We ran DFT-r2SCAN on ScTi (Pbcm) and found that its mean Bader charge (Sc) is 0.98 e and its mean Bader charge (Ti) is -0.98 e. When cubic Pt5Pa (#216) is calculated with DFT-r2SCAN, the shear modulus is 93.1 GPa, the Young's modulus is 247 GPa, the Poisson ratio is 0.33, the density is 19.2 g/cm³, the hydrostatic bulk modulus is 239 GPa and the universal anisotropy index is 0.20.